{"formula": "FeCr2Te4", "sg": "No. 12", "xc": "DFT (r2SCAN)", "density [g/cc]": 6.51, "energy relative to the most stable decomposition products [meV/atom]": 52, "cohesive energy per atom [eV per atom]": 3.27, "N(EF) [per eV per atom]": 0.30}
{"formula": "SeBr2", "sg": "No. 148", "xc": "r2SCAN+D4", "density [g/cc]": 4.01, "energy relative to the most stable decomposition products [meV/atom]": 137}
{"formula": "MgSiSe3", "sg": "No. 12", "xc": "r2SCAN+rVV10", "density [g/cc]": 3.87, "energy relative to the most stable decomposition products [meV/atom]": 64, "cohesive energy per atom [eV per atom]": 3.79}
{"formula": "MnCl2", "sg": "No. 58", "observed": "MnCl2 (hexagonal, R-3m): density 2.98 g/cm³ (298 K)", "xc": "r2SCAN+U+rVV10", "density [g/cc]": 3.16}
{"formula": "Na4Zn2SnGe", "sg": "No. 59", "xc": "r2SCAN+rVV10", "density [g/cc]": 3.55, "energy relative to the most stable decomposition products [meV/atom]": 19, "cohesive energy per atom [eV per atom]": 2.11, "N(EF) [per eV per atom]": 0.09}
{"formula": "NaPt3B", "sg": "No. 191", "xc": "DFT (r2SCAN)", "density [g/cc]": 13.91, "energy relative to the most stable decomposition products [meV/atom]": -70, "cohesive energy per atom [eV per atom]": 5.37, "N(EF) [per eV per atom]": 0.271}
{"formula": "Y(OH)Se·H2O", "sg": "Pma2", "xc": "r2SCAN+rVV10", "density [g/cc]": 4.12, "energy relative to the most stable decomposition products [meV/atom]": 24, "cohesive energy per atom [eV per atom]": 4.51}
{"formula": "Ag2SrO2", "sg": "No. 141", "xc": "DFT (r2SCAN)", "density [g/cc]": 6.68, "cohesive energy per atom [eV per atom]": 3.92}
{"formula": "Rb2NaTmCl6", "sg": "No. 225", "xc": "r2SCAN0", "density [g/cc]": 3.27, "energy relative to the most stable decomposition products [meV/atom]": 10}
{"formula": "Fe2Mo4O15", "sg": "No. 174", "xc": "r2SCAN+U", "density [g/cc]": 2.61}
{"formula": "LuCu2ScS4", "sg": "Pm", "xc": "DFT (r2SCAN)", "density [g/cc]": 5.27, "energy relative to the most stable decomposition products [meV/atom]": 3, "cohesive energy per atom [eV per atom]": 5.02}
{"formula": "LaGeTe", "sg": "No. 139", "xc": "DFT-PBE", "density [g/cc]": 6.55, "energy relative to the most stable decomposition products [meV/atom]": 163, "cohesive energy per atom [eV per atom]": 4.42, "N(EF) [per eV per atom]": 0.69}
{"formula": "CsAlI4", "sg": "No. 141", "xc": "r2SCAN+rVV10", "density [g/cc]": 3.53, "energy relative to the most stable decomposition products [meV/atom]": 71, "cohesive energy per atom [eV per atom]": 2.83}
{"formula": "LiGeCl3", "sg": "No. 198", "xc": "r2SCAN+rVV10", "density [g/cc]": 2.66, "energy relative to the most stable decomposition products [meV/atom]": 72, "cohesive energy per atom [eV per atom]": 3.28}
{"formula": "Ca4Pt4CuAg", "sg": "No. 47", "xc": "DFT (r2SCAN)", "density [g/cc]": 8.80, "cohesive energy per atom [eV per atom]": 4.59, "N(EF) [per eV per atom]": 0.30}
{"formula": "Cs2Na4Te3", "sg": "I4/mmm", "xc": "DFT (r2SCAN)", "density [g/cc]": 3.62, "energy relative to the most stable decomposition products [meV/atom]": 4, "cohesive energy per atom [eV per atom]": 2.58}